Simulation summary

| Crystal | Theory | Remark | Result |
|---|---|---|---|
| protonolysis channel of the gas-phase TaCl5 + HN(CH3)2 reaction leading to Ta(N(CH3)2)Cl4 + HCl | ωB97M-V//ωB97X-D3(BJ) | this method missed its lab check on activation energies | activation enthalpy at 298 K (from separated reactants, singlet path) 32.5 kJ/mol |
| gas-phase reaction TeH(OtBu) → Te + tBuOH | ωB97M(2)//PBE0-D3(BJ) | not checked against measurements; the products need a change of spin | activation enthalpy at 298 K (one step) 156.8 kJ/mol |
| the gas-phase reaction GeH4 + H2O → GeH3(OH) + H2 | ωB97M(2)//PBE0-D3(BJ) | not checked against measurements; the barrier from the reactants' complex may be much higher | activation enthalpy at 298 K (one step, from separated reactants) 201.7 kJ/mol |
| gas-phase reaction SeF2 + NH3 → SeF(NH2) + HF | r2SCAN-D4//PBE0-D3(BJ) | not checked against measurements; the barrier from the reactants' complex may be much higher | activation enthalpy at 298 K (one step, from separated reactants) 70.2 kJ/mol |
| gas-phase reaction SiH3(OiPr) → SiH4 + Me2CO | ωB97M-V//PBE0-D3(BJ) | not checked against measurements | activation enthalpy at 298 K (one step) 277.3 kJ/mol; Gibbs energy of activation at 298 K and 1 bar (one step) 283 kJ/mol; Gibbs energy of activation at 500 K and 1 bar (one step) 285 kJ/mol; Gibbs energy of activation at 700 K and 1 bar (one step) 288 kJ/mol |
| gas-phase reaction HfCp2Me2 + H2O → HfCpMe2(OH) + CpH | CCSD(T)//PBE0-D3(BJ) | not checked against measurements; the barrier from the reactants' complex may be much higher | activation enthalpy at 298 K (one step, from separated reactants) 94.8 kJ/mol |
| gas-phase reaction Sc(NMe2)3 + H2O → Sc(NMe2)2(OH) + HNMe2 | PBE0-D3(BJ)//ωB97M-V | not checked against measurements; the saddle lies below the separated products; the reactants first form a complex; the barrier from the reactants' complex may be much higher | activation enthalpy at 298 K (one step, from separated reactants) -89.2 kJ/mol |
| gas-phase reaction MoHF3 → MoF2 + HF | PBE0-D3(BJ) | not checked against measurements; the products need a change of spin | activation enthalpy at 298 K (one step) 273.4 kJ/mol; activation entropy at 298 K and 1 bar (one step) 21 J/(mol K) |